DFT results

## Pb2Sn3C5 (space group C2)
LAK results
remark: doubtful: the gap is so narrow that the bands may be inverted
hole mass (harmonic mean over directions): 0.058 m_e

## Bi3SbTe6 (space group R3m), -2.4% isotropic strain within the (0001) plane
PBE+D3(BJ) results
energy relative to the unstrained cell: 8.114 meV/atom
mean in-plane stress, positive in tension: -1.679 GPa

## cubic KNbO3, +0.75% isotropic strain within the (001) plane
HSE06@PBE results
remark: doubtful: a single step from semilocal orbitals may not be sound here
calculated band gap: 3.37 eV

## ordered Hf0.75Zr0.25Se2 (space group Amm2)
PBEsol results
energy of formation: -1.05 eV/atom